Computed values

At the PBEsol level, MgBa<sub>2</sub>SeO<sub>6</sub> (space group No. 225) (remark: doubtful) shows a reciprocal of the direction-averaged inverse hole effective mass of 1.308 m0. At the r2SCAN level, SnCdNa<sub>2</sub>Te<sub>4</sub> (space group No. 82) shows a reciprocal of the direction-averaged inverse hole effective mass of 0.464 m0. At the r2SCAN+rVV10 level, PbLaSOCl (space group No. 6) (remark: doubtful) shows a reciprocal of the direction-averaged inverse hole effective mass of 2.304 m0. At the optB88-vdW level, BAl<sub>3</sub>P<sub>3</sub>As (space group No. 6) shows a reciprocal of the direction-averaged inverse hole effective mass of 0.358 m0. According to HISS, ordered Sn<sub>0.25</sub>Ge<sub>0.5</sub>Si<sub>0.25</sub>S<sub>2</sub> (space group No. 81) (remark: doubtful) has a reciprocal of the direction-averaged inverse hole effective mass of 0.705 m0. At the r2SCAN level, ordered Cs<sub>1.5</sub>Rb<sub>0.5</sub>Se (space group No. 115) shows a reciprocal of the direction-averaged inverse hole effective mass of 2.145 m0. At the r2SCAN level, ordered Cd<sub>0.75</sub>Zn<sub>0.25</sub>Te (space group No. 156) shows a reciprocal of the direction-averaged inverse hole effective mass of 0.253 m0. At the PBEsol level, SrPtO3 (space group Cmcm) (remark: doubtful) shows a reciprocal of the direction-averaged inverse hole effective mass of 1.746 m0.